Calculated properties

At the LAK with a full core hole on r2SCAN geometries level, an O atom (neighbours Ga at 1.89 Å (which has 4 O), Ga at 1.91 Å (4 O), Zn at 2.11 Å (4 O), Zn at 2.20 Å (4 O)) in a-GaZnO (Ga:Zn = 2:1) (pristine, quenched model 2, 1 eV broadening, energies calibrated against the measured ZnO peak) (remark: not checked against measurements; a learned potential made the glass) shows a peak cross-section of the O K-edge absorption (1st of 2 peaks) of 1.43 Mb and a peak cross-section of the O K-edge absorption (2nd of 2 peaks) of 0.79 Mb.
At the r2SCAN with a full core hole level, an O atom (neighbours Ga at 1.88 Å (which has 4 O), Ga at 1.95 Å (3 O), Zn at 2.01 Å (5 O), In at 2.32 Å (5 O); 2.52 Å from the defect) at an O vacancy (charge 0; the missing O was bonded to 2 In, 1 Ga and 1 Zn; nearest metals Zn at 1.5 Å, Ga at 1.7 Å, In at 2.2 Å, In at 2.7 Å and In at 3.2 Å) in a-In–Ga–Zn–O with cation ratio In:Ga:Zn = 3:2:1 (1 eV broadening, energies calibrated against the measured ZnO peak) (remark: not checked against measurements; a learned potential made the glass) shows a peak cross-section of the O K-edge absorption (1st of 2 peaks) of 1.16 Mb and a peak cross-section of the O K-edge absorption (2nd of 2 peaks) of 0.69 Mb.
At the r2SCAN with half a core hole level, an O atom (neighbours Ga at 1.85 Å (which has 4 O), Ga at 1.86 Å (4 O), In at 2.14 Å (5 O)) in a-InGaZnO₄ at a low density of 5.24 g/cm³ (pristine, quenched model 7, 1 eV broadening, energies calibrated against the measured ZnO peak) (remark: not checked against measurements; a learned potential made the glass) shows a peak cross-section of the O K-edge absorption (1st of 2 peaks) of 1.15 Mb and a peak cross-section of the O K-edge absorption (2nd of 2 peaks) of 0.99 Mb.
According to LAK with a full core hole on r2SCAN geometries, an O atom (neighbours Ga at 1.84 Å (which has 4 O), Zn at 1.99 Å (5 O), Zn at 1.99 Å (4 O), Zn at 2.11 Å (5 O)) in a-GaZnO (Ga:Zn = 1:5) (pristine, quenched model 3, 1 eV broadening, energies calibrated against the measured ZnO peak) (remark: not checked against measurements; a learned potential made the glass) has a peak cross-section of the O K-edge absorption (1st of 3 peaks) of 1.04 Mb, a peak cross-section of the O K-edge absorption (2nd of 3 peaks) of 0.61 Mb and a peak cross-section of the O K-edge absorption (3rd of 3 peaks) of 0.31 Mb.
According to LAK with a full core hole on r2SCAN geometries, an O atom (neighbours Ga at 1.91 Å (which has 5 O), In at 2.05 Å (5 O), In at 2.05 Å (5 O)) in a-In–Ga–Zn–O with cation ratio In:Ga:Zn = 2:3:1 (pristine, quenched model 4, 1 eV broadening, energies calibrated against the measured ZnO peak) (remark: not checked against measurements; a learned potential made the glass) has a peak cross-section of the O K-edge absorption (1st of 3 peaks) of 0.83 Mb, a peak cross-section of the O K-edge absorption (2nd of 3 peaks) of 1.09 Mb and a peak cross-section of the O K-edge absorption (3rd of 3 peaks) of 0.36 Mb.
At the r2SCAN with a full core hole level, an O atom (neighbours Zn at 1.95 Å (which has 4 O), In at 2.07 Å (5 O), In at 2.14 Å (6 O), In at 2.25 Å (5 O); 2.55 Å from the defect) at an O vacancy (charge 0; the missing O was bonded to 3 In and 1 Zn; nearest metals Zn at 1.6 Å, In at 2.0 Å, In at 2.0 Å, In at 2.9 Å and In at 3.1 Å) in a-InZnO (In:Zn = 1:1) (1 eV broadening, energies calibrated against the measured ZnO peak) (remark: not checked against measurements; a learned potential made the glass) shows a peak cross-section of the O K-edge absorption (1st of 5 peaks) of 0.88 Mb, a peak cross-section of the O K-edge absorption (2nd of 5 peaks) of 1.08 Mb, a peak cross-section of the O K-edge absorption (3rd of 5 peaks) of 0.54 Mb, a peak cross-section of the O K-edge absorption (4th of 5 peaks) of 0.49 Mb and a peak cross-section of the O K-edge absorption (5th of 5 peaks) of 0.41 Mb.
According to LAK with a full core hole on r2SCAN geometries, an O atom (neighbours Ga at 1.93 Å (which has 5 O), Zn at 1.98 Å (4 O), In at 2.25 Å (5 O), In at 2.37 Å (5 O); 2.55 Å from the defect) at an O vacancy (charge 0; the missing O was bonded to 1 In, 1 Ga and 1 Zn; nearest metals Ga at 1.4 Å, In at 1.8 Å, Zn at 2.0 Å, In at 3.6 Å and In at 3.8 Å) in amorphous In-Ga-Zn oxide (In:Ga:Zn = 2:1:1) (1 eV broadening, energy scale calibrated to ZnO's measured peak) (remark: not checked against measurements; a learned potential made the glass) has a peak cross-section of the O K-edge absorption (1st of 4 peaks) of 0.95 Mb, a peak cross-section of the O K-edge absorption (2nd of 4 peaks) of 0.81 Mb, a peak cross-section of the O K-edge absorption (3rd of 4 peaks) of 0.54 Mb and a peak cross-section of the O K-edge absorption (4th of 4 peaks) of 0.49 Mb.
According to r2SCAN with half a core hole, an O atom (neighbours Ga at 1.78 Å (which has 5 O), Ga at 1.78 Å (4 O); 3.88 Å from the defect) at an O vacancy (charge 0; the missing O was bonded to 2 In and 2 Ga; nearest metals Ga at 1.0 Å, Ga at 2.2 Å, In at 2.2 Å, In at 2.8 Å and Ga at 3.2 Å) in a-InGaO (In:Ga = 1:5) (1 eV broadening, energies calibrated against the measured ZnO peak) (remark: not checked against measurements; a learned potential made the glass) has a peak cross-section of the O K-edge absorption (1st of 3 peaks) of 0.98 Mb, a peak cross-section of the O K-edge absorption (2nd of 3 peaks) of 1.12 Mb and a peak cross-section of the O K-edge absorption (3rd of 3 peaks) of 0.53 Mb.
According to LAK with a full core hole on r2SCAN geometries, an O atom (of a hydroxyl; neighbours Zn at 1.91 Å (which has 4 O), In at 2.30 Å (6 O); H at 0.976 Å; 0.98 Å from the defect) at interstitial H (charge +1; as a hydroxyl; nearest metals Zn at 2.4 Å, In at 2.6 Å, In at 2.8 Å, In at 2.9 Å and In at 3.0 Å) in a-InZnO (In:Zn = 2:1) (1 eV broadening, energies calibrated against the measured ZnO peak) (remark: not checked against measurements; a learned potential made the glass; the structure isn't a minimum in HSE06) has a peak cross-section of the O K-edge absorption (1st of 2 peaks) of 1.34 Mb and a peak cross-section of the O K-edge absorption (2nd of 2 peaks) of 0.73 Mb.
According to r2SCAN with half a core hole, an O atom (neighbours Zn at 1.93 Å (which has 4 O), Zn at 1.96 Å (5 O), Zn at 1.99 Å (4 O), Zn at 2.06 Å (4 O)) in a-In–Ga–Zn–O with cation ratio In:Ga:Zn = 2:1:3 (pristine, quenched model 5, 1 eV broadening, energies calibrated against the measured ZnO peak) (remark: not checked against measurements; a learned potential made the glass) has a peak cross-section of the O K-edge absorption (1st of 2 peaks) of 1.39 Mb and a peak cross-section of the O K-edge absorption (2nd of 2 peaks) of 0.46 Mb.
According to r2SCAN with half a core hole, the mean spectrum of 64 random O atoms in a-InGaO (In:Ga = 1:1) (defect-free model, absolute energies fixed by the experimental peak of ZnO, 1 eV broadening applied) (remark: not checked against measurements; a learned potential made the glass) has a peak cross-section of the O K-edge absorption (1st of 2 peaks) of 0.88 Mb and a peak cross-section of the O K-edge absorption (2nd of 2 peaks) of 0.96 Mb.
At the r2SCAN with half a core hole level, an O atom (of a hydroxyl; neighbours Ga at 2.08 Å (which has 5 O), In at 2.23 Å (6 O), In at 2.33 Å (5 O); H at 0.973 Å; 0.97 Å from the defect) at interstitial H (charge +1; as a hydroxyl; nearest metals Ga at 2.5 Å, In at 2.7 Å, Ga at 2.8 Å, Zn at 2.8 Å and In at 2.9 Å) in a-In–Ga–Zn–O with cation ratio In:Ga:Zn = 2:2:1 (1 eV broadening, energies calibrated against the measured ZnO peak) (remark: not checked against measurements; a learned potential made the glass) shows a peak cross-section of the O K-edge absorption (1st of 2 peaks) of 1.15 Mb and a peak cross-section of the O K-edge absorption (2nd of 2 peaks) of 1.13 Mb.
According to LAK with a full core hole on r2SCAN geometries, an O atom (of a hydroxyl; neighbours Zn at 2.01 Å (which has 4 O), Ga at 2.04 Å (5 O), Zn at 2.23 Å (5 O); H at 0.987 Å; 0.99 Å from the defect) at interstitial H (charge +1; as a hydroxyl; nearest metals In at 2.5 Å, Zn at 2.5 Å, Zn at 2.5 Å, Ga at 2.7 Å and Ga at 3.0 Å) in a-In–Ga–Zn–O with cation ratio In:Ga:Zn = 3:1:2 (1 eV broadening, energies calibrated against the measured ZnO peak) (remark: not checked against measurements; a learned potential made the glass) has a peak cross-section of the O K-edge absorption (1st of 3 peaks) of 1.25 Mb, a peak cross-section of the O K-edge absorption (2nd of 3 peaks) of 1.13 Mb and a peak cross-section of the O K-edge absorption (3rd of 3 peaks) of 0.83 Mb.
According to LAK with a full core hole on r2SCAN geometries, an O atom (neighbours In at 1.99 Å (which has 4 O), In at 2.02 Å (5 O), Ga at 2.05 Å (5 O); 2.85 Å from the defect) at an O vacancy (charge +2; the missing O was bonded to 1 In and 2 Ga; nearest metals Ga at 2.4 Å, In at 2.5 Å, Ga at 2.5 Å, In at 3.1 Å and Ga at 3.6 Å) in a-InGaO (In:Ga = 1:2) (1 eV broadening, energies calibrated against the measured ZnO peak) (remark: not checked against measurements; a learned potential made the glass; includes a lasting rearrangement of the glass) has a peak cross-section of the O K-edge absorption (1st of 4 peaks) of 0.70 Mb, a peak cross-section of the O K-edge absorption (2nd of 4 peaks) of 0.57 Mb, a peak cross-section of the O K-edge absorption (3rd of 4 peaks) of 0.59 Mb and a peak cross-section of the O K-edge absorption (4th of 4 peaks) of 0.63 Mb.
At the r2SCAN with a full core hole level, an O atom (neighbours Ga at 1.79 Å (which has 4 O), Zn at 1.92 Å (5 O), In at 2.20 Å (6 O)) in a-In–Ga–Zn–O with cation ratio In:Ga:Zn = 5:1:3 (pristine, quenched model 5, 1 eV broadening, energies calibrated against the measured ZnO peak) (remark: not checked against measurements; a learned potential made the glass) shows a peak cross-section of the O K-edge absorption (1st of 2 peaks) of 1.07 Mb and a peak cross-section of the O K-edge absorption (2nd of 2 peaks) of 0.72 Mb.
According to r2SCAN with half a core hole, an O atom (neighbours Zn at 1.88 Å (which has 4 O), Zn at 1.98 Å (4 O), Zn at 2.12 Å (4 O), In at 2.30 Å (6 O)) in a-InZnO (In:Zn = 1:5) (pristine, quenched model 3, 1 eV broadening, energies calibrated against the measured ZnO peak) (remark: not checked against measurements; a learned potential made the glass) has a peak cross-section of the O K-edge absorption (1st of 4 peaks) of 0.89 Mb, a peak cross-section of the O K-edge absorption (2nd of 4 peaks) of 1.02 Mb, a peak cross-section of the O K-edge absorption (3rd of 4 peaks) of 0.62 Mb and a peak cross-section of the O K-edge absorption (4th of 4 peaks) of 0.57 Mb.